dhcp gold | r2SCAN | ΔE_f 0.00 eV atom⁻¹
ZrNbAl4 in F-43m | r2SCAN | ΔE_f -0.48 eV atom⁻¹
Co3Ni4Pt2 in C2/m | r2SCAN | ΔE_f -0.06 eV atom⁻¹
tetragonal Zr3Pd5 in P4/mmm | r2SCAN | ΔE_f -0.76 eV atom⁻¹
Mn5(AsO4)3Cl in P63/m | r2SCAN+U | ΔE_f -1.81 eV atom⁻¹
orthorhombic W3FeB3 in Cmcm | r2SCAN | ΔE_f -0.37 eV atom⁻¹
orthorhombic Cs2RbCrOF5 in Fmm2 | r2SCAN+U | ΔE_f -2.84 eV atom⁻¹
orthorhombic MgPd2Si in Pnma | r2SCAN | ΔE_f -0.67 eV atom⁻¹
orthorhombic RbGd2F7 in Cmmm | r2SCAN | ΔE_f -4.10 eV atom⁻¹
K4U3ZrSe8 in R-3m | r2SCAN+rVV10 | ΔE_f -1.60 eV atom⁻¹
monoclinic RbNa2ScCl6 in C2 | r2SCAN+rVV10 | ΔE_f -2.33 eV atom⁻¹
monoclinic Y2CoRuO6 in P2_1/c | r2SCAN+U | ΔE_f -2.63 eV atom⁻¹